Calculated properties

Compound & Space group & Functional & CBM effective mass [m0] \\
\hline
Li2PrIrH8 & P-3m1 & DFT (r2SCAN) & 0.62 \\